First-principles data

Task: estimate the HSE06 on r²SCAN geometries result for a Zn atom (bonded to 4 O; 3.97 Å from the defect) at an O vacancy (charge +2; the missing O was bonded to 1 In, 1 Ga and 2 Zn; nearest metals Ga at 2.4 Å, In at 2.5 Å, Zn at 2.5 Å, Zn at 2.8 Å and Ga at 3.2 Å) in amorphous InGaZnO4 of low density (5.53 g/cm³) (remark: such values missed their lab check; a learned potential made the glass; the sign means little, as η is near 1).
Answer: C_Q(⁶⁷Zn) 16.4 MHz